Simulation summary

orthorhombic ordered In<sub>0.5</sub>Ga<sub>0.5</sub>Te (I222)
functional: r2SCAN meta-GGA
longest center-to-vertex distance in the Ga coordination polyhedron: 3.655 angstrom

orthorhombic ordered Ga<sub>0.75</sub>Al<sub>0.25</sub>As (Pmm2), +1% biaxial strain in the (100) plane
functional: DFT (PBEsol)
longest center-to-vertex distance in the Ga coordination polyhedron: 2.474 angstrom
strain perpendicular to the (100) plane: -0.541 %